Calculated properties

Task: estimate the rev-vdW-DF2 result for the band of the Si-O stretch of OH bonded to Hf and Si (one mode per cell) at the reacting site after the step Hf-O-H* + ZrCl4 → Hf-O-ZrCl3* + HCl (earlier: HfCl4 binds at O-H and loses Cl as HCl, then H2O replaces the grafted group's Cl with OH, releasing HCl (three times)) on α-cristobalite SiO₂(101) surface with 4.9 single silanol groups per nm² (1.6 nm² surface cell) (remark: not checked against measurements; the product may have lower forms; less sure, as it couples to atoms that were held).
Answer: per-cell infrared absorption intensity for light polarized normal to the surface 5.6 km/mol